rVV10 gives triclinic Co3Ni2Si10 in P-1 a N(E) within ~0.4 eV of EF of 0.206 states/eV per atom. PBEsol predicts that a neutral Zr vacancy (site 2 of 2) in cubic Zr3Ag in Pm-3m (32-atom cell) has a N(E) within ~0.4 eV of EF of 1.276 states/eV per atom.